DFT results

With DFT (r2SCAN), we obtain for the (061) surface plane of Y-Ni-In compound Y2Ni2In (Cmmm, No. 65) (no spin) a work function Φ of 3.5 eV. Calculations on the calcium niobium oxide Ca2Nb5O9 (P4/mmm, No. 123) with DFT (r2SCAN) yield a net magnetization of 0.0 μ_B/atom. With an optimally tuned hybrid (PBE-based, with a spin-orbit correction), we obtain for InIBr (C2) an offset of the lowest direct gap above the band gap, calculated with the optimally tuned hybrid of 0.46 eV. Calculations on MgSb2Te4 (R-3m) with r²SCAN+rVV10 yield a calculated difference between the minimum direct gap and the fundamental band gap of the freestanding monolayer of 0.12 eV, a monolayer ionization potential of 4.948 eV, a work function difference ΔΦ between the two faces of a free-standing layer of 0.00 eV, a calculated bulk-to-monolayer band-gap widening of 0.41 eV and an areal magnetization of an isolated monolayer of 0 μB per nm². With DFT (r2SCAN), we obtain for the La-Cu-Ag compound La5CuAg4 (P4/mmm, No. 123) a shear modulus μ of 19 GPa and a Young's modulus of elasticity of 50 GPa. Calculations on the (110) surface of YAlN2 (Pmc21) with DFT (r2SCAN) yield an electron affinity at the semilocal level of 1.24 eV and an IE (semilocal DFT) of 3.25 eV. With r²SCAN+rVV10, we obtain for the cadmium zinc sulfide CdZn4S5 (P3m1, No. 156) a net magnetization of 0.0 μ_B/atom. Calculations on the Hf-Nb-Mo compound HfNb2Mo (Fm-3m, No. 225) with DFT (r2SCAN) yield a bulk elastic modulus of 173 GPa. Calculations on calcium tellurite (P2_1, No. 4) (start: r²SCAN) with GW (G0W0@r²SCAN) yield a calculated energy gap of 5.5 eV. Calculations on diyttrium trisulfide (R-3m, No. 166) with r²SCAN+rVV10 yield a ΔEf of -2.3 eV/atom. As measured, Y2S3 (P21/m) has a formation enthalpy of -1180 kJ/mol (298 K). Calculations on the zinc manganese tungsten nitride Zn17MnW18N36 (P-3m1, No. 164) with DFT (r2SCAN) (remark: the magnetic order is undecided) yield a largest local moment of 4.07 Bohr magnetons, a spontaneous magnetization of 0.08 T and an energy of the lowest non-ferromagnetic order relative to the ferromagnetic state of -1 meV per magnetic atom. With DFT (r2SCAN), we obtain for the calcium mercury oxide CaHgO2 (R-3m, No. 166) an O2 release energy of 2.50 eV per molecule and a mass of O2 liberated in step 1 per unit mass of starting material of 5.9 %. Calculations on the (102) surface of TiV2Mo3B4 (Amm2) with DFT (r2SCAN) yield a γ_surf of 3.5 J/m2. Calculations on the strontium copper zinc fluoride Sr8Cu7ZnF32 (Immm, No. 71) with r²SCAN+U (remark: the magnetic order is undecided) yield a net magnetization of 0.0 μ_B/atom. With DFT (r2SCAN), we obtain for Cu10Hg3S20Sn5Zn2 (C2, No. 5) a shear modulus μ of 27 GPa and a Young's modulus of elasticity of 73 GPa. With DFT (r2SCAN), we obtain for GeMgO6Te (P-31c, No. 163) an energy of the self-trapped electron level below the conduction band edge of 1.67 eV, an EST (electron) of 0.22 eV and a self-trapping energy EST of an electron polaron on a metal or metalloid atom of 0.22 eV.